DFT results

When trigonal gallium aluminum phosphide (Ga5AlP6) (space group P3m1) is calculated with DFT-PBE, the a is 3.883 Å, the c-axis length is 19.19 Å, the ρ is 3.722 g/cm^3, the mean distance to the closest neighbouring atom is 2.382 Å, the distance from gallium to the closest atom in its first coordination shell is 2.382 Å and the maximum first-shell Ga–neighbour separation r_max is 2.394 Å.
We ran DFT-r2SCAN on MgZn3O4 (space group Amm2) and found that its a is 3.230 Å, its lattice constant b is 6.452 Å, its c-axis length is 9.088 Å, its ρ is 4.987 g/cm^3, its mean distance to the closest neighbouring atom is 1.967 Å and its distance from oxygen to the closest atom in its first coordination shell is 1.958 Å.
We ran DFT-PBEsol on hcp Co (space group P63/mmc) (5 GPa) and found that its a is 2.442 Å, its c-axis length is 3.942 Å, its ρ is 9.617 g/cm^3, its mean distance to the closest neighbouring atom is 2.423 Å, its distance from cobalt to the closest atom in its first coordination shell is 2.423 Å and its maximum first-shell Co–neighbour separation r_max is 2.442 Å. When Co (hcp, P63/mmc) at ambient pressure is measured, a = 2.507 Å (bulk). When Co (α, hexagonal, P63/mmc) at ambient pressure is measured, the density is 8.9 g/cm³.
We ran PBE+D3(BJ) on rhombohedral MoSTe (space group R3m) (2 GPa) and found that its a is 3.303 Å, its c-axis length is 18.57 Å, its ρ is 7.259 g/cm^3 and its mean distance to the closest neighbouring atom is 2.507 Å.
We ran DFT-PBE on monoclinic GeSi11 (space group Cm) (+2.4% (001) biaxial strain) and found that its a is 13.20 Å, its lattice constant b is 3.983 Å, its c-axis length is 10.87 Å, its ρ is 2.459 g/cm^3, its mean distance to the closest neighbouring atom is 2.390 Å and its distance from germanium to the closest atom in its first coordination shell is 2.436 Å.
When beta-MnO2 (space group P42/mnm) is calculated with DFT-PBEsol, the a is 4.376 Å, the c-axis length is 2.832 Å, the ρ is 5.325 g/cm^3 and the mean distance to the closest neighbouring atom is 1.867 Å. When MnO2 (P42/mnm) is measured, a = 4.388, c = 2.865 Å (pyrolusite, 298 K, X-ray diffraction) and the density is 5.026 g/cm³ (pyrolusite, given as specific gravity).
We ran DFT-PBEsol on monoclinic scandium indium nitride (Sc2InN3) (space group C2/m) (under uniaxial strain of -0.75% in the [001] direction) and found that its a is 16.62 Å, its lattice constant b is 3.218 Å, its c-axis length is 5.518 Å, its ρ is 5.875 g/cm^3, its mean distance to the closest neighbouring atom is 2.230 Å and its distance from indium to the closest atom in its first coordination shell is 2.287 Å.
When monoclinic titanium nickel silicide (Ti7NiSi8) (space group Pm) is calculated with DFT-PBEsol, the a is 6.316 Å, the lattice constant b is 3.626 Å, the c-axis length is 9.929 Å, the ρ is 4.520 g/cm^3, the mean distance to the closest neighbouring atom is 2.443 Å and the ∠(a, c) of the conventional cell is 92.20 degrees.